{"compound": "VTiZr₂N₄ (11-20) surface", "space_group": "R3m, rhombohedral", "system": "6.2 Å film", "method": "PET-OMAD-S (machine-learned potential)", "surface energy γ [J/m²]": 2.6}
{"compound": "VPO₅", "system": "nanosheet", "method": "r²SCAN", "ionization energy [eV]": 8.0}